DFT results

Ni2B (No. 140), (211) facet, spin-paired calculation by r2SCAN meta-GGA => WF 5.23 eV
Pd5Zn2 (No. 139), (107) facet by DFT-LDA => WF 5.31 eV
Sc3HfTe4 (No. 164), (10-10) facet by r2SCAN meta-GGA => WF 3.61 eV
NdZn2Ge2 (No. 139), (103) facet by r2SCAN meta-GGA => WF 3.91 eV